Computed values

When AgF3Li2 (P-3m1) (at p = 4.5 GPa) is calculated with DFT (r2SCAN) (remark: doubtful), the harmonic average of the effective mass of holes over crystal directions is 2.777 m₀.
We ran rVV10 on C6H11NSe5 (P1) (at p = 2 GPa) (remark: doubtful) and found that its harmonic average of the effective mass of holes over crystal directions is 2.293 m₀.
When C12H28NiP2Se4 (P21/c) (at 1.5 GPa) is calculated with rVV10 (remark: doubtful), the harmonic average of the effective mass of holes over crystal directions is 9.240 m₀.
When F2O6P2Si (P-3) is calculated with HSE06+D3 (remark: doubtful), the harmonic average of the effective mass of holes over crystal directions is 2.574 m₀.
When Ga5N2P2As (Imm2) is calculated with rSCAN (remark: doubtful), the harmonic average of the effective mass of holes over crystal directions is 0.231 m₀.
When Be2Se2Te3Zn3 (R3m) is calculated with DFT (r2SCAN), the harmonic average of the effective mass of holes over crystal directions is 0.314 m₀.
When CdI6Mg2 (C2/m) (at p = 4 GPa) is calculated with DFT (LDA) (remark: doubtful), the harmonic average of the effective mass of holes over crystal directions is 0.732 m₀.
When HgLi2Se3SiTe (Cm) is calculated with DFT (r2SCAN), the harmonic average of the effective mass of holes over crystal directions is 0.889 m₀.
We ran r2SCAN+D4+SOC on C10H10O4Te2 (P-1) (at p = 1.5 GPa) and found that its harmonic average of the effective mass of holes over crystal directions is 1.027 m₀.
When N4S3SeSr10 (P1) is calculated with r2SCAN+D3(BJ), the harmonic average of the effective mass of holes over crystal directions is 2.006 m₀.
We ran DFT (r2SCAN) on Ag3AuHg2O8 (P-1) (+1% [100] uniaxial strain) (remark: doubtful) and found that its harmonic average of the effective mass of holes over crystal directions is 3.774 m₀.
When Al2AsGa4Sb5 (C2) ((001) biaxial strain, ε = +0.5%) is calculated with DFT-PBEsol, the harmonic average of the effective mass of holes over crystal directions is 0.071 m₀, the energy difference ΔE with respect to the unstrained lattice is 0.361 meV/atom and the average in-plane stress (tensile positive) is 0.510 GPa.
We ran DFT (r2SCAN) on Ba2Se2Te (I4/mmm) and found that its harmonic average of the effective mass of holes over crystal directions is 0.659 m₀ and its median of the energy distribution of optical transitions is 4.359 eV.
We ran DFT (r2SCAN) on orthorhombic perovskite bismuth indate (Pna21) (-0.8% [010] uniaxial strain) and found that its harmonic average of the effective mass of holes over crystal directions is 2.378 m₀, its energy difference ΔE with respect to the unstrained lattice is 0.430 meV/atom and its tension-positive uniaxial stress is -1.077 GPa.
When Be2Mg3Se2Te3 (R3m) ((0001) biaxial strain, ε = +2%) is calculated with DFT-PBEsol, the harmonic average of the effective mass of holes over crystal directions is 0.452 m₀, the energy difference ΔE with respect to the unstrained lattice is 5.100 meV/atom and the average in-plane stress (tensile positive) is 1.556 GPa.
We ran DFT (r2SCAN) on GeO6TaY (P312) (-3% biaxial (0001) strain at constant perpendicular cell length) (remark: doubtful) and found that its harmonic average of the effective mass of holes over crystal directions is 2.033 m₀.